DFT results

[r2SCAN meta-GGA] ScZr3Be2B6 (P6/mmm, hexagonal): ΔEf = -0.80 eV per atom
[r2SCAN meta-GGA] Ti7O8N3 (C2/m, monoclinic): ΔEf = -2.81 eV per atom
[rev-vdW-DF2] BF3 (P63/m, hexagonal): ΔEf = -2.85 eV per atom
[r2SCAN meta-GGA] Al2GeAs (P-4m2, tetragonal): ΔEf = -0.18 eV per atom